Simulation summary

thiospinel Lu2FeS4
functional: r2SCAN
shear modulus: 31.1 GPa
Young's modulus: 81.7 GPa
Poisson ratio: 0.31
density: 5.64 g/cm³
hydrostatic bulk modulus: 73.6 GPa
universal anisotropy index: 0.29

Ba2BiInTe5 [Cmc21, orthorhombic]
functional: r²SCAN+rVV10
bulk modulus: 33 GPa

AgCu2F6 [P21/c, monoclinic]
functional: HSE06
theoretical band gap: 2.78 eV

Pd9In2Te [P4/mmm, tetragonal]
functional: r2SCAN
mean Bader charge (Pd): -0.23 e
mean Bader charge (In): 0.84 e
mean Bader charge (Te): 0.39 e